Calculated properties

Within CAM-B3LYP, Ag<sub>4</sub>Ge<sub>2</sub>S<sub>4</sub>TeSe (#8) is found to have a computed band gap of 4.10 eV.

LaZrPd<sub>6</sub> (#123) was studied in WC, where its computed band gap equals 0.00 eV.

Within LC-ωPBE, LuScCu<sub>2</sub>O<sub>2</sub>Se<sub>2</sub> (#99) is found to have a computed band gap of 6.94 eV.

CoCu<sub>5</sub> (#10) (on the lattice of AlCu5) was studied in optB88-vdW+SOC, where its computed band gap equals 0.00 eV.

Within DFT-HSE06, Hf<sub>4</sub>Mo (#12) is found to have a computed band gap of 0.00 eV.

ScAl3S4F4 (P3m1) (on the lattice of Al3GaS4F4) was studied in r2SCAN+D3(BJ), where its computed band gap equals 3.83 eV.

Within LC-ωPBE, PbHgSe<sub>2</sub> (#156) is found to have a computed band gap of 5.12 eV.

Ga<sub>2</sub>Al<sub>3</sub>PAs<sub>4</sub> (#44) was studied in evGW0@r2SCAN, where its computed band gap equals 2.03 eV.

Within vdW-DF-cx, InAl<sub>3</sub>STe<sub>5</sub> (#8) (at 3 GPa) is found to have a computed band gap of 0.47 eV.

Sr<sub>4</sub>Te<sub>3</sub>S (#221) (+2% uniaxial strain along [001]) was studied in GW (G0W0 from PBE), where its computed band gap equals 2.88 eV.

In experiments on SnO2 (P42/mnm), the band gap is 3.7 eV (rutile). Within rVV10, rutile stannic oxide is found to have a computed band gap of 0.40 eV.

Ti<sub>2</sub>CoCuAl<sub>4</sub> (#166) (+0.5% biaxial strain in the (11-20) plane) was studied in DFT-r2SCAN, where its computed band gap equals 0.00 eV.